At the ωB97M-V//ωB97X-D3(BJ) level, the gas-phase dissociative ionization e⁻ + GaH2(NMe2) → GaH(NMe2) + H⁺ + 2 e⁻ (remark: not checked against measurements) shows a thermochemical threshold energy at 0 K of 16.94 eV.
At the HSE06-D3(BJ)//r2SCAN+rVV10 level, the reaction O-H* + Mo(C6H6)2 → O-Mo(C6H6)(C6H6·H)* on amorphous HfO2 film surface with an areal OH density of 6.7/nm² (simulation cell cross-section 1.19 nm²) (remark: r2SCAN+rVV10 missed its lab check on barriers; a lower path may exist; a structure isn't fully relaxed; one patch of a glass that a learned potential made) shows a transition-state energy (relative to the separated reactants) of 0.57 eV.